Q: What does DFT (r2SCAN) give for ZrTa3N4 (No. 221)?
A: The width of the transparency window above the lowest plasmon is 0.00 eV, the energy width of the hyperbolic regime is 0.00 eV, the CIELAB chroma is 4, the perceptual lightness L* is 96, the CIELAB red–green component is 0.00 and the b* component in CIE L*a*b* color space is 4.

Q: What does r2SCAN+D4 give for Y4BiTe3 (No. 166)?
A: The width of the transparency window above the lowest plasmon is 0.00 eV, the energy width of the hyperbolic regime is 0.00 eV, the CIELAB chroma is 3, the perceptual lightness L* is 57, the CIELAB red–green component is -2 and the b* component in CIE L*a*b* color space is -1.

Task: estimate the DFT (r2SCAN) result for ordered Zr0.125Ti0.875N (No. 225).
Answer: width of the transparency window above the lowest plasmon 0.00 eV, energy width of the hyperbolic regime 0.00 eV, CIELAB chroma 53, perceptual lightness L* 88, CIELAB red–green component -5 and b* component in CIE L*a*b* color space 53

Q: What does DFT (r2SCAN) give for hafnium nitride (HfN) (No. 194)?
A: The width of the transparency window above the lowest plasmon is 0.00 eV, the energy width of the hyperbolic regime is 0.00 eV, the CIELAB chroma is 9, the perceptual lightness L* is 85, the CIELAB red–green component is 0.00 and the b* component in CIE L*a*b* color space is 8.